{"formula": "the aqueous cleavage of the Si-N bond of Si(OH)F2-NHSiH3 (a cluster model of silicon nitride) by HO2⁻ (keeping its O-O bond)", "case": "3 further explicit waters, etchant at 1 mol/L, associative path", "xc": "ωB97M-V/SMD//B3LYP-D4", "remark": "this method missed its lab check", "relative electronic energy of intermediate 3 (adduct, separated reactants as zero) [kJ mol⁻¹]": -66.9, "TS4 electronic energy relative to infinitely separated reactants (Si-N bond scission) [kJ mol⁻¹]": -64.1, "relative electronic energy of the product complex (separated reactants set to zero) [kJ mol⁻¹]": -135.5}